Calculations on planar-constrained layered-hexagonal Al$_{0.75}$Sc$_{0.25}$N:As (As on 8.33% of anion sites) (stress-free, one quasi-random Al36Sc12N44As4 cell) with GGA-PBEsol (remark: not checked against measurements) yield an energy relative to the wurtzite phase of 190.5 meV per formula unit. Calculations on AlEt3 adsorbed on bare hexagonal La2O3(0001) (coverage 0.83 per nm², intact) with rev-vdW-DF2//r²SCAN+rVV10 (remark: not checked against measurements; counts from the monomer, though the vapour can be largely dimers) yield an adsorption energy (negative if bound) of -2.11 eV. Calculations on the reaction Si-CH3 + HBr → Si-Br + CH4 of one molecule with one Si-CH3 bond in porous organosilica glass (SiCOH) with Me/Si = 2/3 (simulation cell: Si$_{27}$C$_{18}$O$_{45}$H$_{54}$) (at one 1.84 Å bond picked for a low transition state, with the attacked Si bonded to 3 O and 1 C, and the leaving C to 3 H and 1 Si at angles of 111°, 111° and 111° to the bond) with rev-vdW-DF2 on r²SCAN+rVV10 geometries (remark: not checked against measurements; the glass is a bond-switching model) yield an energy of the molecule beside the bond before it reacts (relative to the free gas and the empty glass) of -0.40 eV. Calculations on a C atom (bonded to H and 2 C, and to W of the surface; one of 2 alike) of intact adsorbed benzotriazole on clean W(110) (coverage 0.88 per nm²) with r²SCAN+rVV10 yield a bond length C-H of 1.08 Å, a shortest bond length C-C of 1.44 Å, a longest bond length C-C of 1.47 Å, a bond length C-W (to the surface) of 2.23 Å and a height above the adsorbate-free surface's top heavy atom of 2.2 Å.